Calculated properties

crystal & space group & system & method & length of the most stretched Ru–Ru bond at 0% shear strain [Å] & length of the most stretched Ru–Ru bond at 1.4% shear strain [Å] & length of the most stretched Ru–Ru bond at 3.5% shear strain [Å] & length of the most stretched Ru–Ru bond at 7% shear strain [Å] \\
\hline
cubic Ru & Fm-3m & in shear on (111) along [11-2], other stresses relaxed & r2SCAN meta-GGA & 2.676 & 2.692 & 2.717 & 2.762 \\